When the band of the rock of NH2 bonded to Si (mixed with the motion of the slab's own bonds; 7 modes per cell) at the reacting site before the step N-H* + MoF6 → N-MoF5* + HF on β-phase Si$_{3}$N$_{4}$ (0001) surface with areal densities of 6.0 NH$_{2}$/nm² and 6.0 NH/nm² (cell area 1.5 nm²) is calculated with rev-vdW-DF2 (remark: not checked against measurements; other bonds also changed, which the equation doesn't show), the IR intensity per cell with the field normal to the surface is 9.5 km/mol.
When Hg-substituted InP (F-43m, 1.56% Hg occupancy on the In site, 3.1×10²⁰ cm⁻³) (uncharged dopants in a regular array, lattice held at its r2SCAN+rVV10 size and shape before doping, -43m symmetry at the dopant) is calculated with r²SCAN (remark: not checked against measurements), the average distance from Hg to its nearest neighbors is 2.546 Å, the off-site displacement of the mercury atom is 0.00 Å and the mean undoped-host bond length at the substitution site is 2.549 Å.
When the reaction O-ZnCl* + H2O → O-Zn(OH)* + HCl (co-reactant's ligand exchange; following O-H* + ZnCl2 → O-ZnCl* + HCl; the grafted Zn is bonded to one O and one OH of the surface) on hydroxylated α-cristobalite SiO$_{2}$(101) (single silanols, 4.9 OH/nm²) (1.63 nm² supercell) is calculated with r2SCAN+rVV10, the calculated thin-slab band gap including surface states before the reaction is 5.79 eV, the calculated band gap E$_{g}$ of the thin slab with surface states at the transition-state geometry is 5.08 eV and the calculated thin-slab band gap with surface states for the product surface after any gaseous product has desorbed is 5.60 eV.
When interfacial Ge in the Ru(0001)/β-Si$_{3}$N$_{4}$(0001) coincidence-lattice supercell (solute on an Ru site 3.1 Å from the interface, one per 1.58 nm², 25:3 cell match, 30° rotation, Si$_{3}$N$_{4}$ strain 2.6% and 2.6%) is calculated with r²SCAN (remark: not checked against measurements; an idealized interface, with no sites tried inside the Si3N4), the E$_{seg}$ relative to a substitutional site in bulk Ru (negative if bound) is -0.07 eV.
When Me-amd adsorbed on Ru(10-15) precovered with 3.0 O per nm² (1.35 nm² cell, Me-amd: N,N'-dimethylacetamidinate) is calculated with rev-vdW-DF2, the d$_{min}$(N–Ru), adsorbate N to surface Ru is 2.04 Å, the d$_{max}$(C-N) within the adsorbate is 1.46 Å and the d_C–C of the adsorbed species is 1.51 Å.
When an ordered monolayer of the carboxylic acid C11H5F17O2 (R-COOH → RCOO* + ½ H2, R = 1H,1H,2H,2H-perfluorodecyl) on pristine Cu(110) (molecules packed at 3.72 per nm², 2 to a cell) is calculated with rev-vdW-DF2 (remark: this kind of calculation missed its lab check; such changes were mostly too negative; a thicker slab binds a little more weakly), the ΔΦ is 1.38 eV.
When a Ge monovacancy in the vicinity of the Si$_{0.5}$Ge$_{0.5}$(001)/SiO$_{2}$ interface with Si$_{0.5}$Ge$_{0.5}$ epitaxially strained to Si (4.9 Å from interface 1 on the Si$_{0.5}$Ge$_{0.5}$ side, at a site with 2 Ge and 2 Si nearest neighbours) is calculated with TASK (remark: one site in one model; the defect moves or rebonds away from this site; its rebonding leaves an atom further out short of a bond; not converged with the cell's size; the same calculation in HSE06 missed its lab check), the thermodynamic charge transition level ε(-1/-2) referenced to the Si$_{0.5}$Ge$_{0.5}$ valence band maximum is 0.10 eV.
When an ordered alloy with Y substituting for 1 of 16 W atoms in tungsten (space group Im$\bar{3}$m, cubic) (W$_{15}$Y (Pm-3m), neutral cell, [100] uniaxial tension with lateral and shear stresses relaxed) is calculated with r²SCAN, the ε$_{trans}$ along [010] at ε$_{axial}$ = +15% is -4.3 % and the ε$_{trans}$ along [010] at ε$_{axial}$ = +17.5% is -5.1 %.
We ran r2SCAN+rVV10 on an unsupported (011) nanosheet comprising 8 cationic layers of orthorhombic Pbcn-Hf$_{0.5}$Zr$_{0.5}$O$_{2}$ (indices defined for lattice constants 4.9, 5.7, 5.2 Å, hafnium and zirconium occupying alternate planes, double-sided adsorption with 3 H$_{2}$O per side in a 38 Å² cell) (remark: not checked against measurements; sensitive to the arrangement of H) and found that its ⟨d$_{bond}$⟩ in cation layer 1 from the higher-E$_{vac}$ face is 2.085 Å, its ⟨d$_{bond}$⟩ in cation layer 2 from the higher-E$_{vac}$ face is 2.088 Å, its ⟨d$_{bond}$⟩ in cation layer 3 from the higher-E$_{vac}$ face is 2.090 Å, its ⟨d$_{bond}$⟩ in cation layer 4 from the higher-E$_{vac}$ face is 2.089 Å, its ⟨d$_{bond}$⟩ in cation layer 5 from the higher-E$_{vac}$ face is 2.089 Å and its ⟨d$_{bond}$⟩ in cation layer 6 from the higher-E$_{vac}$ face is 2.090 Å.
When tin replacing niobium (Sn$_{Nb}$) in niobium trialuminide (space group I4/mmm, tetragonal) (chemical potentials bounded by the elemental phases or spontaneous vacancy formation, competing compounds not considered) is calculated with PBEsol on r2SCAN geometries (remark: not checked against measurements), the dissolution energy of Sn from bulk Sn (Nb-rich) is 4.41 eV and the dissolution energy of Sn from bulk Sn (Al-rich) is 2.71 eV.
When La- and Ta-codoped o-HfO$_{2}$ (Pca2₁), La at 6.25% and Ta at 6.25% of the cation sublattice (in-plane lattice fixed to the polar phase's (001) plane at +2% biaxial strain, most stable orientation of this phase, one Hf$_{28}$La$_{2}$Ta$_{2}$O$_{64}$ special quasirandom structure) is calculated with r2SCAN+rVV10, the effective coordination number of O is 3.2 and the mean bond length around O is 2.137 Å.
When one impact of a neutral 15 eV Ar atom on initially clean buckled-dimer Si(100)-p(2×2) with 13.5 F atoms added per nm² (θ$_{i}$ = 0°, aimed at a spot 0.1 Å from the highest-lying Si atom, trajectory line 1.30 Å from F lying 0.8 Å above the top and 1.50 Å from F lying 0.6 Å above the top, T = 0 K, depth counted down from the host's highest atom, negative above it) is calculated with r2SCAN molecular dynamics (remark: the total energy wasn't well conserved; one trajectory, not a mean), the kinetic energy of the projectile at t = 1.3 fs is 15.03 eV, the kinetic energy of the projectile at t = 8.9 fs is 14.86 eV, the kinetic energy of the projectile at t = 16.6 fs is 13.31 eV, the kinetic energy of the projectile at t = 26.3 fs is 6.15 eV, the kinetic energy of the projectile at t = 30.1 fs is 2.96 eV and the kinetic energy of the projectile at t = 52.3 fs is 1.01 eV.
We ran HSE06 on vanadium (V, which isn't a vacancy) on Si's site next to interstitial F in 4H-SiC (space group P63mc) (4H polytype, charge -1, spin 1/2, on the hexagonal site of Si, about Cs symmetry, nucleus: Si with 4 C at 1.84 to 1.89 Å, 3.11 Å from the atom with the most spin, mean of 2 alike) (remark: a mean over unlike nuclei or directions) and found that its spin-up minus spin-down electron count in the atom's Voronoi cell is 0.004 electrons, its integrated s spin density inside the atomic PAW sphere is 0.002 electrons and its site-projected net spin of p character (PAW sphere) is 0.003 electrons.
We ran r²SCAN on zirconium nitride (space group Fm$\bar{3}$m, cubic) (P = 8 GPa, hydrostatic and constant) and found that its unit-cell parameter a is 4.542 Å. In experiments on ZrN (fcc, Fm-3m) at ambient pressure, a = 4.577 Å.
We ran r2SCAN on r2SCAN+rVV10 geometries on a Co atom (in a molecule with no bond to the surface; bonded to 7 C) of intact adsorbed CoCp(CO)2 on a-InGaZnO$_{4}$ (6.9 OH/nm²) (coverage 0.86 × 10¹⁴ cm⁻²) (remark: one small patch, and a learned potential made the glass; the surface is metastable, as it has a lower form) and found that its Q$_{Bader}$ of Co (ground state) is 0.56 e, its QTAIM charge of Co in the presence of the core hole, including the hole's charge is 0.47 e and its ΔN$_{Bader}$ of the adsorbate (core-hole state minus ground state, overestimates charge transfer) is 0.09.
When Fe on Ga's site next to interstitial H in beta-Ga2O3 (space group C2/m) (charge 0, spin 2, on the Ga site with 6 O at a mean 2.00 Å, about C1 symmetry, nucleus: O with 3 Ga at 1.84 to 2.03 Å and 1 Fe at 2.17 Å, 2.17 Å from the atom with the most spin) is calculated with PBEsol on HSE06 geometries (remark: the sign means little, as η is near 1), the nuclear quadrupole coupling constant of ¹⁷O is 2.81 MHz.
We ran r2SCAN on r2SCAN+rVV10 geometries on a Pca2_1 HfO$_{2}$ (111) slab in vacuum (10 cation layers) (P along c, adsorption of 1 OH⁻ on the P+ surface and 1 H⁺ on the P− surface per 45 Å²) (remark: not checked against measurements; sensitive to the arrangement of H) and found that its vacuum level difference between the polar faces (positive minus negative) is 0.84 eV.
We ran HSE06 on scandium replacing molybdenum (Sc$_{Mo}$) in hexagonal molybdenum ditelluride and found that its nearest-neighbor Sc-Te distance (charge state -3) is 2.80 Å and its Δr(Sc) from the lattice site, q = -3 is 0.01 Å.
We ran r²SCAN on BAs (space group F-43m) doped with Se to 2.3×10²¹ cm⁻³ (6.25% substitution of As) (host at its undoped r2SCAN lattice constants, with an ordered array of neutral impurities) (remark: not checked against measurements) and found that its spin–orbit coupling (SOC) contribution to the Fermi level position above the conduction band bottom for rigid-band filling of the pure host to the same electron density is 0.000 eV.
We ran BEEF-vdW on rev-vdW-DF2 geometries on an ordered monolayer of the carboxylic acid C11H5F17O2 (R-COOH → RCOO* + ½ H2, R = 1H,1H,2H,2H-perfluorodecyl) on pristine Ti(0001) (molecules packed at 2.25 per nm², 1 to a cell) (remark: this kind of calculation missed its lab check; r2SCAN+rVV10's magnetism here may be an artefact; such changes were mostly too negative; a carboxylate has bent over, and binds through its carbon too; without spin, though the layer may be magnetic) and found that its ΔΦ is -0.83 eV.
We ran r²SCAN on vacancy-mediated diffusion of substitutional Ru paired with a vacancy on the Al sublattice along the Σ3 (112)[1$\bar{1}$0] symmetric tilt boundary of CsCl-type RhAl (remark: not checked against measurements; the defect's lowest form includes an antisite, and might come apart; a path might leave an antisite behind) and found that its E$_{m}$ along [1$\bar{1}$0] is 2.76 eV.
When manganese replacing silicon (Mn$_{Si}$) in sinoite (disilicon dinitride oxide) (total magnetization (μB): 2 for q = +1, 3 for q = 0) is calculated with r²SCAN (remark: such values missed their lab check), the Franck–Condon relaxation energy in charge state +1 after a vertical transition from charge state 0 is 0.85 eV, the dimensionless Huang–Rhys coupling constant S for the defect relaxing in charge state +1 from its charge 0 geometry is 16, the effective mode energy in charge state +1, one-dimensional +1/0 configuration coordinate is 43 meV, the Franck–Condon relaxation energy in charge state 0 after a vertical transition from charge state +1 is 0.91 eV, the dimensionless Huang–Rhys coupling constant S for the defect relaxing in charge state 0 from its charge +1 geometry is 17 and the effective mode energy in charge state 0, one-dimensional +1/0 configuration coordinate is 45 meV.
We ran harmonic transition-state theory on r2SCAN+rVV10//rev-vdW-DF2 on the reaction Al(dmap)(CH3)* → Al(dmap)* + CH3* on Al/Ni-terminated NiAl(110) precovered with 3.2 Al(CH3) per nm² (0.94 nm² cell, dmap: 1-dimethylamino-2-propoxide) (remark: the same calculation in rev-vdW-DF2 missed its lab check on clean surfaces' barriers) and found that its log10 of the rate constant of the forward reaction in s⁻¹ at 200 °C is 1.3, its log10 of the rate constant of the forward reaction in s⁻¹ at 300 °C is 3.4, its log10 of the rate constant of the forward reaction in s⁻¹ at 400 °C is 4.8 and its log10(k$_{rev}$/s⁻¹) at 300 °C, per site at unit coverages is 7.5.
When one Cl2 molecule in TiSi$_{2}$O$_{6}$ in non-crystalline form (site of lowest insertion energy in one supercell, nearest atom of the unperturbed glass 3.06 Å from its center, tightest contact Cl–O 2.50 Å) is calculated with rev-vdW-DF2 on r2SCAN+rVV10 geometries (remark: not checked against measurements; a learned potential made the glass; for the intact gas, which may also react with the glass), the gas insertion energy E$_{ins}$ (w.r.t. the free gas, negative for binding) is -0.33 eV.